aluminum nitride, Be-Si pair (Be_Al–Si_Al), Cs geometry, charge q = +1 by PBEsol at r2SCAN's lattice → mean separation of the defect's beryllium atom from 2 neighbouring nitrogen atoms 1.712 Å, mean separation of the defect's silicon atom from 4 neighbouring nitrogen atoms 1.781 Å